Within DFT-r2SCAN, LiScAlBiO6 (#146) (+3% uniaxial strain parallel to [1-100]) is found to have a lowest Γ-point phonon frequency excluding acoustic modes (imaginary reported as negative) of 169.5 cm⁻¹, a mean electronic dielectric constant ε∞ of 4.634 and a n_avg (long-wavelength limit, mean over directions) of 2.153.